DFT results

crystal	symmetry	theory	formation enthalpy [eV/atom]
YScO3	R32	DFT (r2SCAN)	-3.81